First-principles data

compound	case	method	remark	result
amorphous HfO2 with 6.7 OH per nm²	reaction [C6H6N]* + LaCp3 → C5H5* + [C6H6N]La(C5H5)2 (LaCp3 = tris(cyclopentadienyl)lanthanum) at a full inhibitor layer of aniline (bound by aniline + OH* → C6H6N* + H2O; 4.2 per nm²), 1.19 nm² cell, gas at 10 Pa	transition-state theory on r²SCAN+rVV10	not checked against measurements; from a constrained structure, not a true saddle; one patch of a glass that a learned potential made; the constraint may raise the top; with estimated vibrations	log10 of the net turnover frequency in s⁻¹ at 150 °C, neglecting competing reactions -18.7; log10 of the net turnover frequency in s⁻¹ at 250 °C, neglecting competing reactions -15.5; log10 of the net turnover frequency in s⁻¹ at 350 °C, neglecting competing reactions -13.3
methylated amorphous SiO2 (a model of SiOCH), with 2.8 Si-CH3 and 1.4 OH per nm², carrying the product of O-H* + Mo(cht)(CO)3 → O-Mo(CO)3(cht·H)*	reaction Mo(CO)3(cht·H)* + H2 → Mo(CO)2(cht·H)(H2)* + CO, lateral cell area 1.45 nm², under 10 Pa of gas	transition-state theory on HSE06-D3(BJ)//r²SCAN+rVV10	not checked against measurements; an unconfirmed saddle; one patch of a glass that a learned potential made; the ligand could probably leave far faster unaided; the precursor's own reaction is doubtful; the slab may have a lower form; with estimated vibrations	log10 of the net turnover frequency in s⁻¹ at 150 °C, neglecting competing reactions -8.1; log10 of the net turnover frequency in s⁻¹ at 250 °C, neglecting competing reactions -6.1; log10 of the net turnover frequency in s⁻¹ at 350 °C, neglecting competing reactions -4.8; log10 of the net turnover frequency in s⁻¹ at 450 °C, neglecting competing reactions -3.8
pristine TiN(100)	reaction [C4H9S]* + CCTBA → [C4H9S]Co2(CO)5(C6H10)* + CO (CCTBA = dicobalt hexacarbonyl tert-butylacetylene) at a full inhibitor layer of butanethiol (bound by BuSH → C4H9S* + ½ H2; 5.6 per nm²), lateral cell area 1.78 nm², under 10 Pa of gas	transition-state theory on r²SCAN+rVV10	not checked against measurements; from a constrained structure, not a true saddle; its electronic state is in doubt; the final products' energy is unknown; the reference layer relaxed to a lower form; with estimated vibrations	log10 of the net turnover frequency in s⁻¹ at 150 °C, neglecting competing reactions -70.5; log10 of the net turnover frequency in s⁻¹ at 250 °C, neglecting competing reactions -57.4; log10 of the net turnover frequency in s⁻¹ at 350 °C, neglecting competing reactions -48.5
bare W(110)	reaction [C4H9S]* + SiH3(NSi2H6) → NSi2H6* + [C4H9S]SiH3 at a full inhibitor layer of butanethiol (bound by BuSH → C4H9S* + ½ H2; 6.1 per nm²), less one molecule per cell,, 1.48 nm² cell, gas at 10 Pa	transition-state theory on r²SCAN+rVV10	not checked against measurements; from a constrained structure, not a true saddle; other bonds change too; the reference layer relaxed to a lower form; the top may be a constrained point on the way into the layer; with estimated vibrations	log10 of the net turnover frequency in s⁻¹ at 150 °C, neglecting competing reactions -12.4; log10 of the net turnover frequency in s⁻¹ at 250 °C, neglecting competing reactions -10.1; log10 of the net turnover frequency in s⁻¹ at 350 °C, neglecting competing reactions -8.4
a-Si3N4 with 4.3 NH2/nm² and 4.3 NH/nm²	reaction Ru(tmm)(CO)3 → Ru(tmm)(CO)2* + CO (Ru(tmm)(CO)3 = tricarbonyl(trimethylenemethane)ruthenium) at a full inhibitor layer of octylphosphonic acid (bound by OctPO3H2 + NH2* → PC8H18O3* + NH3; 4.3 per nm²), less one molecule per cell,, lateral cell area 1.16 nm², under 10 Pa of gas	transition-state theory on HSE06-D3(BJ)//r²SCAN+rVV10	not checked against measurements; a lower path may exist; a structure isn't fully relaxed; energies may be too low, as the slab itself rearranged; from a constrained structure, not a true saddle; its edge-sharing tetrahedra may be unusually reactive; one patch of a glass that a learned potential made; the final products' energy is unknown; the reference layer relaxed to a lower form; the slab has a lower form; with estimated vibrations	log10 of the net turnover frequency in s⁻¹ at 150 °C, neglecting competing reactions -75.7; log10 of the net turnover frequency in s⁻¹ at 250 °C, neglecting competing reactions -61.2; log10 of the net turnover frequency in s⁻¹ at 350 °C, neglecting competing reactions -51.4
wurtzite CoO(0001) with 5.7 bridging OH per nm² (a model of native cobalt oxide)	reaction HfCl4 → HfCl3* + Cl* at a full inhibitor layer of butylphosphonic acid (bound by BuPO3H2 → PC4H10O3* + H*; 2.8 per nm²), less one molecule per cell,, lateral cell area 1.40 nm², under 10 Pa of gas	transition-state theory on r²SCAN+rVV10	not checked against measurements; from a constrained structure, not a true saddle; in the adsorbed product the ligand only bridges to the surface; no saddle was found; the product can fall back, so it assumes a further step that takes 1 s; with estimated vibrations	log10 of the net turnover frequency in s⁻¹ at 150 °C, neglecting competing reactions -4.5; log10 of the net turnover frequency in s⁻¹ at 250 °C, neglecting competing reactions -3.4; log10 of the net turnover frequency in s⁻¹ at 350 °C, neglecting competing reactions -2.7
clean copper (111) surface	reaction Ru(EtCp)2 → C14H17Ru* + H* (by C-H scission; Ru(EtCp)2 = bis(ethylcyclopentadienyl)ruthenium) at a full inhibitor layer of butylsilane (bound by SiH3(nBu) → SiC4H11* + ½ H2; 6.1 per nm²), less one molecule per cell,, lateral cell area 1.48 nm², under 10 Pa of gas	transition-state theory on rev-vdW-DF2//r²SCAN+rVV10	not checked against measurements; a product has no bond to the surface, and might desorb; an unconfirmed saddle; assumes that the H is carried off; with estimated vibrations	log10 of the net turnover frequency in s⁻¹ at 150 °C, neglecting competing reactions -26.2; log10 of the net turnover frequency in s⁻¹ at 250 °C, neglecting competing reactions -21.3; log10 of the net turnover frequency in s⁻¹ at 350 °C, neglecting competing reactions -17.9
bare CoSi2(111), ending in a Si-Co-Si trilayer	reaction Hf(NMe2)4 → Hf(NMe2)3* + NMe2* (Hf(NMe2)4 = tetrakis(dimethylamido)hafnium) at a full inhibitor layer of aniline (bound by aniline → C6H6N* + H*; 3.6 per nm²), less one molecule per cell,, 1.10 nm² cell, gas at 10 Pa	transition-state theory on rev-vdW-DF2//r²SCAN+rVV10	not checked against measurements; from a constrained structure, not a true saddle; the product can fall back, so it assumes a further step that takes 1 s; with estimated vibrations	log10 of the net turnover frequency in s⁻¹ at 150 °C, neglecting competing reactions -41.5; log10 of the net turnover frequency in s⁻¹ at 250 °C, neglecting competing reactions -37.6; log10 of the net turnover frequency in s⁻¹ at 350 °C, neglecting competing reactions -35.0
clean ruthenium (0001) surface	reaction TiI4 → TiI3* + I* at a full inhibitor layer of aniline (bound by aniline → C6H6N* + ½ H2; 1.9 per nm²), less one molecule per cell,, lateral cell area 1.57 nm², under 10 Pa of gas	transition-state theory on r²SCAN+rVV10	not checked against measurements; an unconfirmed saddle; other bonds change too; with estimated vibrations	log10 of the net turnover frequency in s⁻¹ at 250 °C, neglecting competing reactions 4.0; log10 of the net turnover frequency in s⁻¹ at 400 °C, neglecting competing reactions 3.9; log10 of the net turnover frequency in s⁻¹ at 550 °C, neglecting competing reactions 3.9
uncovered cubic TaN(100) in a distorted form	reaction Hf(NMe2)4 → C8H23HfN4* + H* (by C-H scission, on the surface's metal atoms; Hf(NMe2)4 = tetrakis(dimethylamido)hafnium), lateral cell area 1.54 nm², under 10 Pa of gas	transition-state theory on optB88-vdW//r²SCAN+rVV10	r2SCAN+rVV10 missed its lab check on sticking probabilities; a structure isn't fully relaxed; assumes that the H is carried off; includes a rearrangement of the surface; its electronic state is in doubt; the ideal slab's distortion is peculiar to this cell	log10 of the net turnover frequency in s⁻¹ at 150 °C, neglecting competing reactions 3.1; log10 of the net turnover frequency in s⁻¹ at 250 °C, neglecting competing reactions 4.0; log10 of the net turnover frequency in s⁻¹ at 350 °C, neglecting competing reactions 4.0; log10 of the net turnover frequency in s⁻¹ at 450 °C, neglecting competing reactions 4.0
Si(100)-(2×1), with one H on each dimer atom	reaction Si-H* + NiCp2 → Si-Ni(C5H5)* + CpH (NiCp2 = bis(cyclopentadienyl)nickel), 1.18 nm² cell, gas at 10 Pa	transition-state theory on optB88-vdW//r²SCAN+rVV10	r2SCAN+rVV10 missed its lab check on sticking probabilities; a spin crossing wasn't calculated; its electronic state is in doubt	log10 of the net turnover frequency in s⁻¹ at 150 °C, neglecting competing reactions -2.2; log10 of the net turnover frequency in s⁻¹ at 250 °C, neglecting competing reactions -1.9; log10 of the net turnover frequency in s⁻¹ at 350 °C, neglecting competing reactions -1.7; log10 of the net turnover frequency in s⁻¹ at 450 °C, neglecting competing reactions -1.6
Mo native oxide, modeled as a-MoO3 with 4.1 OH/nm²	reaction [C2H5O]* + Ru(tmm)(CO)3 → [C2H5O]Ru(tmm)(CO)2* + CO (Ru(tmm)(CO)3 = tricarbonyl(trimethylenemethane)ruthenium) at a full inhibitor layer of ethanol (bound by EtOH + OH* → C2H5O* + H2O; 3.4 per nm²), less one molecule per cell,, lateral cell area 1.46 nm², under 10 Pa of gas	transition-state theory on rev-vdW-DF2//r²SCAN+rVV10	not checked against measurements; from a constrained structure, not a true saddle; one patch of a glass that a learned potential made; with estimated vibrations	log10 of the net turnover frequency in s⁻¹ at 150 °C, neglecting competing reactions -16.7; log10 of the net turnover frequency in s⁻¹ at 250 °C, neglecting competing reactions -13.6; log10 of the net turnover frequency in s⁻¹ at 350 °C, neglecting competing reactions -11.4